Compound & Space group & System & Theory & Remark & E$_{vac}$ − E$_{CBM}$ [eV] \\
\hline
SbGaSe2Te & Pm & sheet, 1 layer & v2-sregTM & doubtful & 4.90 \\
orthorhombic gadolinium aluminate & - & (100)-oriented surface, film thickness 5.3 Å & hybrid DFT (HSE06) & - & 2.07 \\
CuSr$_2$O$_2$Br & R$\bar{3}$m & (11$\bar{2}$0)-oriented surface, film thickness 6.0 Å & SG4 & - & 1.65 \\
Sn$_2$CdO$_2$Br$_2$ & - & substitutional N on the O site (N$_{O}$) in a sheet, with 10% nitrogen & HSE12s & - & 5.39 \\
Cd$_2$MgS$_2$Se & Imm2 & (100)-oriented surface, film thickness 4.1 Å & DFT (LDA) & - & 4.02 \\
BiSr$_4$Te$_2$Br & I4/mmm & (100)-oriented surface, film thickness 16.4 Å & r2SCAN+D3(BJ)-ATM & - & 2.36 \\
Ga$_5$InTeSe$_5$ & - & 2D slab & hybrid DFT (HSE06) & doubtful & 3.55 \\
In$_2$SeS & Pmn2$_1$ & 2D slab, number of layers: 1 & r2SCAN+D3(BJ) & - & 4.27 \\
scandium thiophosphate (ScPS$_4$) & - & neutral S vacancy (V$_{S}$) (site 4 of 4) in a sheet, 36-atom supercell & r2SCAN+D3(BJ)-ATM & doubtful & 4.53 \\
CdHg2S3 & Cmc21 & (100) surface, 6.2 Å film & DFT (r2SCAN) & - & 3.97 \\
Na2HOBr & P21/m & (010) surface, 3.7 Å film & DFT (r2SCAN) & doubtful: this method may have relaxed the cell to another structure than the given one & 1.81 \\
BiInO3 & Pnma & (001) surface, 11.2 Å film & r2SCAN+rVV10 & - & 2.68 \\
cubic BiRb$_3$ & Fm$\bar{3}$m & (110)-oriented surface, film thickness 12.6 Å & DFT (r2SCAN) & - & 2.12 \\
orthorhombic SiAs2 & Pbam & sheet, 1 layer & r2SCAN+D3(BJ) & - & 3.81 \\
SnGe3 & Pmm2 & (110) surface, 10.6 Å film, hydrogen-capped & hybrid DFT (HSE06) & - & 3.42 \\
W$_2$S$_3$Te & - & 2D slab & rMGGAC & doubtful & 4.27 \\